Simulation summary

r2SCAN predicts that Rb2MnVF8 (P2/c) has a largest spin moment on one atom of 3.850 μB.

PBE+U predicts that PdCrAsO4 (C2/c) has a largest spin moment on one atom of 3.720 μB.

LDA predicts that Sr2TiMoO6 (I4/m) (remark: doubtful) has a largest spin moment on one atom of 0.000 μB.

BLYP gives rhombohedral YBiCr$_2$O$_6$ (R3, #146) (+3.6% biaxial strain in the (0001) plane) a largest spin moment on one atom of 2.813 μB.

r2SCAN gives monoclinic NaFeSn$_2$F$_{11}$ (C2/m, #12) a largest spin moment on one atom of 3.740 μB.

PBE+U gives rhombohedral BaMn$_3$O$_4$ (R$\bar{3}$c, #167) a largest spin moment on one atom of 4.490 μB.

PBE gives tetragonal MnNi$_3$ (P4/mmm, #123) (-1.6% uniaxial strain along [001]) a largest spin moment on one atom of 2.905 μB, an energy relative to the unstrained cell of 1.174 meV/atom and a uniaxial stress, positive in tension of -2.114 GPa. Experiment gives unstrained MnNi3 (Pm-3m) an ordered moment of 3.15 μB (for Mn, atomically ordered alloy, approximate value).

PBE+U gives YV2O6 (C2) a largest spin moment on one atom of 0.990 μB.

PBE+U predicts that hexagonal Sc$_2$V$_3$InO$_9$ (P6$_3$cm, #185) has a largest spin moment on one atom of 1.840 μB.

r2SCAN predicts that a 2D sheet of cobalt dioxide (+3.2% uniaxial strain in its plane, at right angles to a shortest lattice vector) (remark: doubtful: the cells may be in different spin or electronic states, so their differences needn't come from the stated change) has a largest spin moment on one atom of 0.953 μB.

PBE+U gives NaFe3F10 (I-42m) a largest spin moment on one atom of 4.430 μB.

r2SCAN predicts that monoclinic Rb$_4$NiV$_2$O$_6$ (C2/m, #12) has a largest spin moment on one atom of 1.660 μB.